DFT results

[PET-OMat-S (machine-learned potential)] Cs2NaFeBr6 (space group Fm-3m) (remark: not the ground state): Voigt–Reuss–Hill shear modulus = 7.70 GPa, modulus of elasticity (Hill average) = 20.23 GPa, elastic constant C11 = 28.94 GPa, elastic constant C12 = 12.73 GPa, elastic constant C44 = 7.44 GPa, VRH Poisson's ratio = 0.314
[PET-MAD-S 1.6 (machine-learned potential)] Ti4InSiN2 (space group P-6m2): Voigt–Reuss–Hill shear modulus = 99.31 GPa, modulus of elasticity (Hill average) = 243.2 GPa, elastic constant C11 = 258.4 GPa, elastic constant C12 = 80.52 GPa, elastic constant C13 = 95.31 GPa, elastic constant C33 = 266.9 GPa
[MACE-MPA-0 (machine-learned potential)] Cr2VNb2N5 (space group P1), ordered P1 structure: Voigt–Reuss–Hill shear modulus = 76.10 GPa, modulus of elasticity (Hill average) = 203.7 GPa, Γ-point frequency of the computational cell's topmost phonon branch = 546.0 cm^-1, energy relative to the ordered C2/m structure = -16.98 meV per atom, VRH Poisson's ratio = 0.339, polycrystalline P-wave velocity = 6.615 km s⁻¹
[r²SCAN] Ca2Zn4AlSn3 (space group C222): Voigt–Reuss–Hill shear modulus = 16.77 GPa, modulus of elasticity (Hill average) = 45.88 GPa, VRH Poisson's ratio = 0.368, polycrystalline P-wave velocity = 3.834 km s⁻¹, polycrystalline transverse sound velocity = 1.751 km s⁻¹, Debye temperature Θ_D from the average sound velocity = 209.7 K